According to GGA-PBEsol, Hf2CaBaO6 (space group Fm-3m) has a bulk modulus of 177 GPa. At the GGA-PBE level, hafnium germanate (HfGeO4) (space group I4_1md) shows a bulk modulus of 195 GPa. In experiments on HfGeO4 (I41/a), the bulk modulus is 242 GPa.